AgCuInGaTe4 (I-4) by PET-OMAD-S (machine-learned potential) (remark: without LO-TO splitting) → highest optical phonon frequency at Γ 196 cm⁻¹